Computed values

Task: estimate the CCSD(T)//ωB97X-D3(BJ) result for NbF5 + (CH3)2NNH2 → Nb(CH3N(CH3)NH)F4 + HF (protonolysis, gas phase) (remark: the same calculation in ωB97M-V missed its lab check on transition metals' reaction enthalpies).
Answer: H(products) − H(reactants) at 298 K -3.6 kJ/mol

Q: What does ωB97M-V//PBE0-D3(BJ) give for the gas-phase reaction Hf(N(CH3)2)3Cp → Hf(N(CH3)2)2(CH3N)Cp + CH3 (remark: not checked against measurements)?
A: The 298 K enthalpy of reaction is 341.6 kJ/mol.

Task: estimate the PW6B95-D3(BJ)//ωB97X-D3(BJ) result for the metathesis reaction ZrF4 + Zn(C2H5)2 → Zr(C2H5)F3 + Zn(C2H5)F in the gas phase (remark: not checked against measurements).
Answer: H(products) − H(reactants) at 298 K 98.7 kJ/mol

Q: What does ωB97M-V//PBE0-D3(BJ) give for the gas-phase reaction Co(acac)(C2H4)2 + NH3 → Co(NH2)(C2H4)2 + Hacac (acac: acetylacetonato) (remark: not checked against measurements; a ground state's spin is unsure)?
A: The molar enthalpy of reaction, Δ_rH_m, at 298 K is 125.5 kJ/mol, the ΔG_rxn at 298 K and 1 bar is 112 kJ/mol, the ΔG_rxn at 500 K and 1 bar is 101 kJ/mol and the ΔG_rxn at 700 K and 1 bar is 90 kJ/mol.

Task: estimate the PW6B95-D3(BJ)//ωB97X-D3(BJ) result for the gas-phase protolysis Pt(CH3)3Cp + CH3OH → Pt(CH3O)(CH3)2Cp + CH4 (remark: the same calculation in ωB97M-V missed its lab check on transition metals' reaction enthalpies).
Answer: H(products) − H(reactants) at 298 K 19.9 kJ/mol

Q: What does r2SCAN-D4//PBE0-D3(BJ) give for the gas-phase reaction Pt(MeCp)Me3 + H2 → PtHMe3 + MeCpH (remark: not checked against measurements; a species has a lower, rearranged form)?
A: The molar enthalpy of reaction, Δ_rH_m, at 298 K is 158.5 kJ/mol.

Q: What does PBE0-D3(BJ) give for the gas-phase reaction NiF2 + NH3 → NiF(NH2) + HF (remark: not checked against measurements)?
A: The molar enthalpy of reaction, Δ_rH_m, at 298 K is 29.5 kJ/mol and the molar reaction entropy Δ_rS_m at 298 K and 1 bar is 5 J/(mol K).

Q: What does r2SCAN+rVV10//PBE0-D3(BJ) give for the gas-phase reaction Al(iPr-amd)(CH3)2 → Al(CH3)3 + CH3CH(CH3)NCNCH(CH3)CH3 (iPr-amd: N,N'-diisopropylacetamidinate) (remark: not checked against measurements)?
A: The 298 K enthalpy of reaction is 266.3 kJ/mol.